DFT-r2SCAN predicts that Pd3Si4 [C2/m] has a DOS near EF (about ±0.4 eV) of 0.311 states/eV per atom.

DFT-HSE06 gives Na2O4PTl [I-42m] an E_f of -2.00 eV/atom.

MACE-MPA-0 (machine-learned potential) predicts that ordered Hf0.5Ti1.5VTa2C5 [Pm] has a bulk modulus of 306 GPa.

HSE06+D3(BJ) predicts that a neutral vacancy on the gallium sublattice (V_Ga) in Ga2Mg2S5 [P-3m1] (36-atom cell, from the pure elements) (remark: doubtful: it includes the strain energy of another functional's geometry) has a defect formation energy of 5.72 eV.

DFT-PBEsol predicts that neutral cobalt on the gallium site (Co_Ga) (8-fold site) in Co4FeGa3 [P4/mmm] (32-atom cell) has a DOS near EF (about ±0.4 eV) of 0.680 states/eV per atom, a spin polarisation in the vicinity of the Fermi level of -21.40 % and a highest spin magnetic moment among all atomic sites of 2.807 μ_B.

MS1 gives ordered Ga0.5Al0.5Sb [Pmn2_1] a calculated lowest direct bandgap of 0.672 eV.

DFT-HSE06 predicts that P substituting for N (next to 2 Si and 2 Sn) in Sn3GeSi2N8 [R3m] (1 in 16) has a calculated widest DOS gap near the Fermi level EF of 0.656 eV and a calculated electronic gap between occupied and empty levels of 0.656 eV.

DFT-PBEsol predicts that K3S4W [I-43m] (remark: without LO-TO splitting) has a highest-frequency Γ mode without LO–TO splitting of 427 1/cm.

r²SCAN+SOC predicts that a (1 0 1)-oriented surface of La5PtZn4 [P4/mmm] (14.5 Å film) has a DOS near EF (about ±0.2 eV) of 0.957 states/eV per atom.

DFT-PBEsol predicts that neutral carbon at an interstitial site (C_i) in Cd2Sb2Yb [P-3m1] (30-atom cell) has a DOS near EF (about ±0.4 eV) of 0.272 states/eV per atom.

HISS gives a (0 0 1)-oriented surface of GaVO4 (gallium vanadate) [C2/m] (12.4 Å film) a calculated lowest direct bandgap of 4.337 eV.

HSE06+D3(BJ) gives selenium-site bromine (Br_Se) (site 3 of 4) in ordered In0.75Ga0.25Se [R3m] (1 in 16) (remark: doubtful) a calculated widest DOS gap near the Fermi level EF of 0.847 eV.

HISS predicts that a (1 1 0)-oriented surface of CHf2Ni [Cmcm] (16.4 Å film) has a calculated band-gap energy of 0.00 eV.

DFT (LDA) predicts that a (1 1 0)-oriented surface of GaMgPd2 [Fm-3m] (4.4 Å film) (remark: doubtful: it includes the strain energy of another functional's geometry) has a surface energy per unit area of 1.27 J/m2.

DFT-HSE06 predicts that Cu substituting for Pd (site 1 of 7) in Mo3Pd13 [Amm2] (1 in 26) has a DOS near EF (about ±0.4 eV) of 0.561 states/eV per atom.

N12-SX gives a (010) film of PbS2 (about 10 Å thick, with Mn for the outermost Pb) a net spin moment of 1.11 μB/atom.